silver aluminum diselenide (I2_12_12_1, no. 24), cadmium on the silver site (Cd(Ag)), biaxial ε∥ = -1.5% on (100), doping level 1/8 by PET-MAD-S 1.6 (machine-learned potential) → substitutional energy -0.22 eV
TiMoCo (Ima2, no. 46), platinum on the cobalt site (Pt(Co)), on 1 of 8 sublattice sites by LDA (remark: doubtful: it includes the strain energy of another functional's geometry) → substitutional energy -0.29 eV
calcium sulphide (R-3m, no. 166), chlorine on the sulfur site (Cl(S)), biaxial ε∥ = +1.2% on (111), doping level 1/16 by PET-OMat-S (machine-learned potential) → substitutional energy 0.19 eV
NaPt2Se3 (P6_3mc, no. 186), arsenic on the selenium site (As(Se)) (site 2 of 2), on 1 of 12 sublattice sites by PET-OMat-S (machine-learned potential) → substitutional energy 0.79 eV
hexagonal niobium diboride, hafnium on the niobium site (Hf(Nb)), biaxial ε∥ = +1.2% on (0001), doping level 1/8 by LDA (remark: doubtful: it includes the strain energy of another functional's geometry) → substitutional energy -1.00 eV
WGeSi (I4mm, no. 107), hafnium on the tungsten site (Hf(W)), on 1 of 9 sublattice sites by PBE → substitutional energy -0.52 eV
zinc-blende tantalum monocarbide, boron on the carbon site (B(C)), on 1 of 16 sublattice sites by PET-MAD-S 1.6 (machine-learned potential) → substitutional energy 1.24 eV
ordered Sn0.25Si0.75 (P-4m2, no. 115), bismuth on the tin site (Bi(Sn)), on 1 of 8 sublattice sites by SevenNet-l3i5 (machine-learned potential) → substitutional energy 0.79 eV
4H-silicon carbide, nitrogen on the carbon site (N(C)) (site 1 of 2), on 1 of 16 sublattice sites by SevenNet-0 (machine-learned potential) → substitutional energy -1.48 eV
WVO4 (P-6m2, no. 187), arsenic on the oxygen site (As(O)) (next to 3 W), on 1 of 16 sublattice sites by PBE+D3(BJ) → substitutional energy 4.44 eV
Au (Fm-3m), Co substituting for Au, 1 in 27 by LDA → substitutional energy 1.06 eV
CaF2-type nickel disilicide, germanium on the silicon site (Ge(Si)), on 1 of 16 sublattice sites by SevenNet-0 (machine-learned potential) → substitutional energy 0.27 eV
TaMoS2Se2 (R3m, no. 160), antimony on the selenium site (Sb(Se)) (next to 3 Mo), on 1 of 8 sublattice sites by rev-vdW-DF2 → substitutional energy 1.78 eV
rock-salt tin monophosphide (Fm-3m, no. 225), germanium on the phosphorus site (Ge(P)), on 1 of 16 sublattice sites by PBE (remark: doubtful: it includes the strain energy of another functional's geometry) → substitutional energy 0.46 eV
AlB2P2As (Imm2, no. 44), silicon on the aluminum site (Si(Al)), on 1 of 5 sublattice sites by LAK (remark: doubtful: it includes the strain energy of another functional's geometry) → substitutional energy 1.61 eV
GaAlO3 (Cm, no. 8), titanium on the aluminum site (Ti(Al)) (6-fold site), on 1 of 6 sublattice sites by PBEsol → substitutional energy 0.91 eV
Ir2Pd (I4/mmm, no. 139), indium on the iridium site (In(Ir)), on 1 of 18 sublattice sites by optB86b-vdW (remark: doubtful: it includes the strain energy of another functional's geometry) → substitutional energy -0.17 eV
Hf2S3Se (P3m1), P substituting for S (site 3 of 3), 1 in 12 by vdW-DF-cx (remark: doubtful: it includes the strain energy of another functional's geometry) → substitutional energy 2.59 eV
CoNi2Si6 (Immm, no. 71), antimony on the silicon site (Sb(Si)) (next to 2 Co and 2 Ni), on 1 of 24 sublattice sites by PBEsol → substitutional energy 2.09 eV
GaAl4N5 (R3m), In substituting for Ga, 1 in 4 by PBE (remark: doubtful: it includes the strain energy of another functional's geometry) → substitutional energy 1.99 eV
GST124 (R3m, no. 160), sulfur on the tellurium site (S(Te)) (next to 3 Sb), on 1 of 16 sublattice sites by r2SCAN+rVV10 → substitutional energy -0.09 eV
KLaHf2O6 (I-42m, no. 121), scandium on the lanthanum site (Sc(La)), on 1 of 4 sublattice sites by TPSS (remark: doubtful: it includes the strain energy of another functional's geometry) → substitutional energy 1.15 eV
Ga3Al3As2Sb4 (P1, no. 1), tin on the antimony site (Sn(Sb)) (site 2 of 4), on 1 of 8 sublattice sites by PBEsol → substitutional energy 0.78 eV
ordered Ge0.3Si0.7 (C2, no. 5), tin on the germanium site (Sn(Ge)) (site 1 of 2), on 1 of 9 sublattice sites by PBE → substitutional energy 0.46 eV